Relaxed structures from a DFT study of the gas-phase oxygen transfer Ir(EtCp)(CO) + N2O → IrO(EtCp)(CO) + N2

They can include metastable forms and fragments. Learned potentials proposed many of the starting structures.

A free molecule (8 C, 9 H, 1 Ir and 2 O atoms, singlet), relaxed in ωB97X-D3(BJ):
20
pbc="F F F"
Ir -1.056 0.656 0.851
C 1.858 -1.797 0.648
H 2.192 -2.842 0.731
H 1.339 -1.515 1.578
H 2.759 -1.17 0.55
C 0.927 -1.627 -0.55
H 1.454 -1.865 -1.492
H 0.086 -2.335 -0.48
C 0.357 -0.241 -0.68
C 0.912 0.967 -0.2
H 1.841 1.068 0.358
C -0.005 2.048 -0.506
H 0.154 3.1 -0.276
C -1.095 1.502 -1.242
H -1.947 2.057 -1.632
C -0.921 0.089 -1.287
H -1.591 -0.627 -1.761
C -2.775 1.14 1.377
O -3.846 1.48 1.595
O -0.643 -0.089 2.418

A free molecule (8 C, 9 H, 1 Ir and 2 O atoms, triplet), relaxed in ωB97X-D3(BJ):
20
pbc="F F F"
Ir -1.499 0.287 -0.075
C 1.523 -0.989 -1.843
H 2.158 -1.767 -2.293
H 0.488 -1.137 -2.187
H 1.869 -0.017 -2.23
C 1.6 -1.044 -0.317
H 2.642 -0.885 0.012
H 1.313 -2.046 0.039
C 0.729 -0.032 0.375
C -0.024 -0.23 1.57
H -0.075 -1.161 2.133
C -0.678 1 1.916
H -1.311 1.161 2.788
C -0.329 1.981 0.946
H -0.66 3.018 0.925
C 0.483 1.326 -0.038
H 0.898 1.801 -0.927
C -3.109 -0.57 0.367
O -4.071 -1.1 0.687
O -1.948 0.403 -1.847

The reactants' complex (8 C, 9 H, 1 Ir, 2 N and 2 O atoms, triplet), relaxed in ωB97X-D3(BJ):
22
pbc="F F F"
Ir -0.778 0.659 0.983
C -0.383 -1.048 -2.221
H -1.104 -0.226 -2.091
H -0.828 -1.96 -1.793
H -0.245 -1.217 -3.3
C 0.949 -0.7 -1.558
H 1.683 -1.505 -1.736
H 1.361 0.215 -2.008
C 0.857 -0.489 -0.072
C 0.188 -1.327 0.878
H -0.353 -2.244 0.649
C 0.378 -0.772 2.191
H 0.01 -1.197 3.124
C 1.169 0.412 2.061
H 1.487 1.065 2.872
C 1.421 0.607 0.664
H 1.971 1.435 0.219
C -2.528 0.408 1.614
O -3.571 0.184 2.03
N -1.341 2.349 -0.028
N -0.688 2.792 -0.925
O 0.341 2.558 -1.55
